Simulation summary

## IrRh3 (Pm-3m), Au substituting for Rh, 1 in 24
r²SCAN results
DOS near E_F (about ±0.4 eV): 1.221 states/eV per atom

## PdPt4Ag3 (Amm2)
GGA-PBEsol results
DOS near E_F (about ±0.4 eV): 0.771 states/eV per atom
ΔE_mix vs. Amm2 Pt5Ag3 and Amm2 Pd5Ag3: -6.421 meV per atom

## VSn2TaSe8 (P2/m, #10)
r2SCAN+D3(BJ) results
DOS near E_F (about ±0.4 eV): 0.404 states/eV per atom
near-E_F spin polarization: 39.12 %
max. atomic spin moment m_s: 1.478 Bohr magnetons

## Sc2CoNiGa10 (P4/mmm, #123), neutral Ga-on-Sc antisite defect, supercell of 28 atoms
LDA results
DOS near E_F (about ±0.4 eV): 0.349 states/eV per atom

## Sr5As3 (P63/mcm), Ba substituting for Sr (3-fold site), 1 in 20
HSE results
DOS near E_F (about ±0.4 eV): 0.205 states/eV per atom

## α-MoB2 (P6/mmm), Cu substituting for Mo, 25% Cu
GGA-PBEsol results
DOS near E_F (about ±0.4 eV): 0.420 states/eV per atom

## Sr7In3O2 (P2/m, #10), Ge replacing In (next to 2 In and 10 Sr), 1 of 6 replaced
HSE results
DOS near E_F (about ±0.4 eV): 0.244 states/eV per atom

## Hf2Zr2Se4Te3S (Cm, #8)
rev-vdW-DF2 results
DOS near E_F (about ±0.4 eV): 0.223 states/eV per atom